Calculated properties

| formula | space group | system | functional | surface energy γ [J m⁻²] |
|---|---|---|---|---|
| CsSr2LaNi8P8 (001) | P4mm | spin polarisation off | r²SCAN | 0.4 |